| Crystal | System | Theory | Remark | Result |
|---|---|---|---|---|
| an isolated pair of neutral B and Ta atoms | lowest electronic state found, relative to the separate atoms | scalar-relativistic r2SCAN | not checked against measurements | energy relative to the separated atoms at R = 0.15 Å 10709.2 eV; energy relative to the separated atoms at R = 0.2 Å 5894.2 eV; energy relative to the separated atoms at R = 0.25 Å 3575.9 eV; energy relative to the separated atoms at R = 0.3 Å 2328.6 eV; energy relative to the separated atoms at R = 0.35 Å 1579.3 eV; energy relative to the separated atoms at R = 0.4 Å 1097.7 eV |
| an isolated pair of neutral Kr and Te atoms | lowest electronic state found, relative to the separate atoms | scalar-relativistic MP2 | not checked against measurements | energy relative to the separated atoms at R = 0.9 Å 362.5 eV; energy relative to the separated atoms at R = 1 Å 236.0 eV; energy relative to the separated atoms at R = 1.1 Å 158.9 eV; energy relative to the separated atoms at R = 1.2 Å 109.1 eV; energy relative to the separated atoms at R = 1.3 Å 75.44 eV; energy relative to the separated atoms at R = 1.4 Å 52.11 eV |
| an isolated pair of neutral Ca and Hf atoms | lowest electronic state found, relative to the separate atoms | scalar-relativistic r2SCAN | not checked against measurements; lacks spin-orbit coupling, which matters here | energy relative to the separated atoms at R = 1 Å 139.8 eV; energy relative to the separated atoms at R = 1.1 Å 90.94 eV; energy relative to the separated atoms at R = 1.2 Å 59.73 eV; energy relative to the separated atoms at R = 1.3 Å 39.68 eV; energy relative to the separated atoms at R = 1.4 Å 26.44 eV; energy relative to the separated atoms at R = 1.5 Å 17.60 eV |
| free pair of neutral copper and lead atoms | lowest state found, referenced to the free atoms | scalar-relativistic MP2 | not checked against measurements; lacks spin-orbit coupling, which matters here | energy relative to the separated atoms at R = 1 Å 199.2 eV; energy relative to the separated atoms at R = 1.1 Å 124.9 eV; energy relative to the separated atoms at R = 1.2 Å 78.00 eV; energy relative to the separated atoms at R = 1.3 Å 48.81 eV; energy relative to the separated atoms at R = 1.4 Å 30.49 eV; energy relative to the separated atoms at R = 1.5 Å 18.85 eV |
| an isolated pair of neutral Cr and Lu atoms | lowest electronic state found, relative to the separate atoms | scalar-relativistic PBE0 | not checked against measurements | energy relative to the separated atoms at R = 0.7 Å 629.9 eV; energy relative to the separated atoms at R = 0.8 Å 355.4 eV; energy relative to the separated atoms at R = 0.9 Å 204.7 eV; energy relative to the separated atoms at R = 1 Å 121.6 eV; energy relative to the separated atoms at R = 1.1 Å 74.18 eV; energy relative to the separated atoms at R = 1.2 Å 45.84 eV |
| free pair of neutral tellurium and barium atoms | lowest state found, referenced to the free atoms | scalar-relativistic r2SCAN | not checked against measurements | energy relative to the separated atoms at R = 1.4 Å 78.68 eV; energy relative to the separated atoms at R = 1.5 Å 55.59 eV; energy relative to the separated atoms at R = 1.6 Å 39.05 eV; energy relative to the separated atoms at R = 1.8 Å 18.75 eV; energy relative to the separated atoms at R = 2 Å 7.628 eV; energy relative to the separated atoms at R = 2.2 Å 1.374 eV |
| an isolated pair of neutral Ru and Ir atoms | lowest electronic state found, relative to the separate atoms | scalar-relativistic MP2 | not checked against measurements; lacks spin-orbit coupling, which matters here; far from CCSD(T), as second order isn't enough | energy relative to the separated atoms at R = 1.5 Å 13.01 eV; energy relative to the separated atoms at R = 1.6 Å 4.724 eV; energy relative to the separated atoms at R = 1.8 Å -2.232 eV |
| free pair of neutral beryllium and rhenium atoms | lowest state found, referenced to the free atoms | scalar-relativistic MP2 | not checked against measurements; lacks spin-orbit coupling, which matters here | energy relative to the separated atoms at R = 0.7 Å 158.6 eV; energy relative to the separated atoms at R = 0.8 Å 95.54 eV; energy relative to the separated atoms at R = 0.9 Å 58.29 eV; energy relative to the separated atoms at R = 1 Å 36.38 eV; energy relative to the separated atoms at R = 1.1 Å 23.16 eV; energy relative to the separated atoms at R = 1.2 Å 14.78 eV |
| free pair of neutral lithium and rhodium atoms | lowest state found, referenced to the free atoms | scalar-relativistic Hartree-Fock | not checked against measurements | energy relative to the separated atoms at R = 0.1 Å 9139.5 eV; energy relative to the separated atoms at R = 0.125 Å 6294.7 eV; energy relative to the separated atoms at R = 0.15 Å 4556.6 eV; energy relative to the separated atoms at R = 0.2 Å 2675.7 eV; energy relative to the separated atoms at R = 0.25 Å 1738.4 eV; energy relative to the separated atoms at R = 0.3 Å 1178.1 eV |
| free pair of neutral beryllium and fluorine atoms | lowest state found, referenced to the free atoms | scalar-relativistic ωB97M-V | not checked against measurements | energy relative to the separated atoms at R = 0.05 Å 7544.6 eV; energy relative to the separated atoms at R = 0.07 Å 4848.0 eV; energy relative to the separated atoms at R = 0.1 Å 2929.3 eV; energy relative to the separated atoms at R = 0.125 Å 2077.7 eV; energy relative to the separated atoms at R = 0.15 Å 1533.1 eV; energy relative to the separated atoms at R = 0.2 Å 900.5 eV |
| free pair of neutral manganese and thallium atoms | lowest state found, referenced to the free atoms | scalar-relativistic PBE0 | not checked against measurements; lacks spin-orbit coupling, which matters here | energy relative to the separated atoms at R = 1.6 Å 16.40 eV; energy relative to the separated atoms at R = 1.8 Å 7.009 eV; energy relative to the separated atoms at R = 2 Å 2.905 eV; energy relative to the separated atoms at R = 2.2 Å 0.881 eV; energy relative to the separated atoms at R = 2.4 Å -0.112 eV; energy relative to the separated atoms at R = 2.6 Å -0.530 eV |
| free pair of neutral zinc and rhenium atoms | lowest state found, referenced to the free atoms | scalar-relativistic r2SCAN | not checked against measurements; lacks spin-orbit coupling, which matters here | energy relative to the separated atoms at R = 1 Å 162.9 eV; energy relative to the separated atoms at R = 1.1 Å 102.4 eV; energy relative to the separated atoms at R = 1.2 Å 65.23 eV; energy relative to the separated atoms at R = 1.3 Å 42.27 eV; energy relative to the separated atoms at R = 1.4 Å 27.39 eV; energy relative to the separated atoms at R = 1.5 Å 17.75 eV |
| an isolated pair of neutral Al and Ir atoms | lowest electronic state found, relative to the separate atoms | scalar-relativistic Hartree-Fock | not checked against measurements; lacks spin-orbit coupling, which matters here | energy relative to the separated atoms at R = 0.9 Å 183.3 eV; energy relative to the separated atoms at R = 1 Å 115.7 eV; energy relative to the separated atoms at R = 1.1 Å 73.84 eV; energy relative to the separated atoms at R = 1.2 Å 47.07 eV; energy relative to the separated atoms at R = 1.3 Å 30.31 eV; energy relative to the separated atoms at R = 1.4 Å 19.58 eV |
| an isolated pair of neutral Al and In atoms | lowest electronic state found, relative to the separate atoms | scalar-relativistic ωB97M-V | not checked against measurements | energy relative to the separated atoms at R = 0.2 Å 11311.9 eV; energy relative to the separated atoms at R = 0.25 Å 6959.1 eV; energy relative to the separated atoms at R = 0.3 Å 4615.3 eV; energy relative to the separated atoms at R = 0.35 Å 3217.6 eV; energy relative to the separated atoms at R = 0.4 Å 2276.7 eV; energy relative to the separated atoms at R = 0.45 Å 1634.7 eV |
| free pair of neutral lithium and cesium atoms | lowest state found, referenced to the free atoms | scalar-relativistic PBE0 | not checked against measurements | energy relative to the separated atoms at R = 0.35 Å 963.2 eV; energy relative to the separated atoms at R = 0.4 Å 700.8 eV; energy relative to the separated atoms at R = 0.45 Å 525.8 eV; energy relative to the separated atoms at R = 0.5 Å 402.9 eV; energy relative to the separated atoms at R = 0.6 Å 244.7 eV; energy relative to the separated atoms at R = 0.7 Å 153.5 eV |
| an isolated pair of neutral Ca and I atoms | lowest electronic state found, relative to the separate atoms | scalar-relativistic PBE0 | not checked against measurements | energy relative to the separated atoms at R = 0.6 Å 1043.9 eV; energy relative to the separated atoms at R = 0.7 Å 624.7 eV; energy relative to the separated atoms at R = 0.8 Å 400.9 eV; energy relative to the separated atoms at R = 0.9 Å 269.4 eV; energy relative to the separated atoms at R = 1 Å 185.9 eV; energy relative to the separated atoms at R = 1.1 Å 128.8 eV |
| free pair of neutral indium and antimony atoms | lowest state found, referenced to the free atoms | scalar-relativistic ωB97M-V | not checked against measurements | energy relative to the separated atoms at R = 1.4 Å 49.04 eV; energy relative to the separated atoms at R = 1.5 Å 32.03 eV; energy relative to the separated atoms at R = 1.6 Å 20.88 eV; energy relative to the separated atoms at R = 1.8 Å 8.498 eV; energy relative to the separated atoms at R = 2 Å 2.938 eV; energy relative to the separated atoms at R = 2.2 Å 0.379 eV |
| free pair of neutral silicon and bromine atoms | lowest state found, referenced to the free atoms | scalar-relativistic MP2 | not checked against measurements | energy relative to the separated atoms at R = 0.5 Å 1011.5 eV; energy relative to the separated atoms at R = 0.6 Å 573.1 eV; energy relative to the separated atoms at R = 0.7 Å 335.2 eV; energy relative to the separated atoms at R = 0.8 Å 209.3 eV; energy relative to the separated atoms at R = 0.9 Å 137.7 eV; energy relative to the separated atoms at R = 1 Å 93.09 eV |
| free pair of neutral nitrogen and potassium atoms | lowest state found, referenced to the free atoms | scalar-relativistic Hartree-Fock | not checked against measurements | energy relative to the separated atoms at R = 1.4 Å 8.088 eV; energy relative to the separated atoms at R = 1.5 Å 6.631 eV; energy relative to the separated atoms at R = 1.6 Å 5.514 eV; energy relative to the separated atoms at R = 1.8 Å 2.774 eV; energy relative to the separated atoms at R = 2 Å 1.355 eV; energy relative to the separated atoms at R = 2.2 Å 0.778 eV |
| free pair of neutral nitrogen and lanthanum atoms | lowest state found, referenced to the free atoms | scalar-relativistic r2SCAN | not checked against measurements; r2SCAN's free La atom has a configuration that isn't the lowest in CCSD(T) | energy relative to the separated atoms at R = 1.4 Å -0.533 eV; energy relative to the separated atoms at R = 1.5 Å -3.641 eV |
| free pair of neutral lithium and arsenic atoms | lowest state found, referenced to the free atoms | scalar-relativistic LDA | not checked against measurements | energy relative to the separated atoms at R = 0.35 Å 571.2 eV; energy relative to the separated atoms at R = 0.4 Å 416.3 eV; energy relative to the separated atoms at R = 0.45 Å 310.6 eV; energy relative to the separated atoms at R = 0.5 Å 234.0 eV; energy relative to the separated atoms at R = 0.6 Å 134.3 eV; energy relative to the separated atoms at R = 0.7 Å 78.89 eV |
| free pair of neutral titanium and bismuth atoms | lowest state found, referenced to the free atoms | scalar-relativistic Hartree-Fock | not checked against measurements | energy relative to the separated atoms at R = 0.3 Å 10239.0 eV; energy relative to the separated atoms at R = 0.35 Å 6857.6 eV; energy relative to the separated atoms at R = 0.4 Å 4701.0 eV; energy relative to the separated atoms at R = 0.45 Å 3334.4 eV; energy relative to the separated atoms at R = 0.5 Å 2437.9 eV; energy relative to the separated atoms at R = 0.6 Å 1366.8 eV |
| free pair of neutral sodium and xenon atoms | lowest state found, referenced to the free atoms | scalar-relativistic r2SCAN | not checked against measurements | energy relative to the separated atoms at R = 2 Å 4.168 eV; energy relative to the separated atoms at R = 2.2 Å 2.184 eV; energy relative to the separated atoms at R = 2.4 Å 1.156 eV; energy relative to the separated atoms at R = 2.6 Å 0.627 eV; energy relative to the separated atoms at R = 2.8 Å 0.352 eV; energy relative to the separated atoms at R = 3 Å 0.205 eV |
| an isolated pair of neutral Kr and Pd atoms | lowest electronic state found, relative to the separate atoms | scalar-relativistic MP2 | not checked against measurements | energy relative to the separated atoms at R = 1.6 Å 11.76 eV; energy relative to the separated atoms at R = 1.8 Å 4.098 eV; energy relative to the separated atoms at R = 2 Å 1.061 eV; energy relative to the separated atoms at R = 2.2 Å 0.011 eV; energy relative to the separated atoms at R = 2.4 Å -0.260 eV |